Computed values

| Crystal | Case | Functional | Enthalpy of mixing from the two-dimensional end members W₂Te₃S and Ti₂Te₃S of the same structure type [meV/atom] |
|---|---|---|---|
| TiWTe₃S | nanosheet | SevenNet-l3i5 (machine-learned potential) | 34.19 |